ωB97M-V/SMD//B3LYP-D4 with no outer waters predicts that [In(C5H8NO2)(H2O)4]2+ in water (octahedral, singlet, ligand bound by 1 amine N and 1 carboxyl O; ligand, in any protonation state: L-prolinate) has a Wiberg bond order from In to the ligand's carboxyl O of 0.40, a Wiberg bond order from In to the ligand's amine N of 0.39, a lowest Wiberg bond order from In to water of 0.30 and a highest Wiberg bond order from In to water of 0.32.